- orthorhombic Pd₂Sn (001), outermost layer Pd, subsurface Sn: r2SCAN tensile surface stress τ averaged over in-plane directions 1.9 N/m
- Mg₂Au₃Al (130) (space group Cmmm, No. 65), outermost layer a half-occupied layer of Au, subsurface Au and Mg₂Al: r2SCAN tensile surface stress τ averaged over in-plane directions 1.3 N/m
- Pd5Ge (space group C2/m), (110) surface, ending in Pd over Pd and Pd: r2SCAN tensile surface stress τ averaged over in-plane directions 1.5 N/m
- La₂NiGa₁₂ (001) (space group P4/nbm, No. 125), outermost layer 2 Ga, subsurface Ga: r2SCAN tensile surface stress τ averaged over in-plane directions 0.1 N/m